Simulation summary

When a 5-layer stack of BN in Ab Ca Ac Ca Ac stacking (sites lettered from the bottom, anions in capitals) is calculated with r2SCAN+rVV10 (remark: not checked against measurements), the CB edge position (M point) vs. top vacuum level is -1.219 eV, the projected weight of the lowest-energy conduction band state on layer 1 from the bottom is 6 %, the projected weight of the lowest-energy conduction band state on layer 2 from the bottom is 22 %, the projected weight of the lowest-energy conduction band state on layer 3 from the bottom is 37 %, the projected weight of the lowest-energy conduction band state on layer 4 from the bottom is 28 % and the projected weight of the lowest-energy conduction band state on layer 5 from the bottom is 7 %.

We ran r2SCAN+rVV10 on a 5-layer stack of MoS2 in AbA CaC AbA CaC AcA stacking (sites lettered from the bottom, anions in capitals) (remark: not checked against measurements) and found that its CBM energy at the K point referenced to the top-surface vacuum level is -4.387 eV, its projected weight of the lowest-energy conduction band state on layer 1 from the bottom is 0.00 %, its projected weight of the lowest-energy conduction band state on layer 2 from the bottom is 50 %, its projected weight of the lowest-energy conduction band state on layer 3 from the bottom is 0.00 %, its projected weight of the lowest-energy conduction band state on layer 4 from the bottom is 50 % and its projected weight of the lowest-energy conduction band state on layer 5 from the bottom is 0.00 %.

When a 5-layer stack of WSe2 in AbA BcB CaC AbA BaB stacking (sites lettered from the bottom, anions in capitals) is calculated with rev-vdW-DF2 with spin-orbit coupling (remark: not checked against measurements), the vacuum-aligned CBM at fractional position 0.56 along Γ→K (top-side vacuum reference) is -4.195 eV, the projected weight of the lowest-energy conduction band state on layer 1 from the bottom is 28 %, the projected weight of the lowest-energy conduction band state on layer 2 from the bottom is 39 %, the projected weight of the lowest-energy conduction band state on layer 3 from the bottom is 24 %, the projected weight of the lowest-energy conduction band state on layer 4 from the bottom is 8 % and the projected weight of the lowest-energy conduction band state on layer 5 from the bottom is 1 %.